Simulation summary

## Si2PoSe3 (space group Cm, no. 8)
r2SCAN+rVV10 results
convex hull distance ΔE_hull: 77 meV per atom
cohesive energy: 3.67 eV/atom
ρ: 4.53 g cm⁻³
formation enthalpy with spin-orbit coupling: -0.281 eV/atom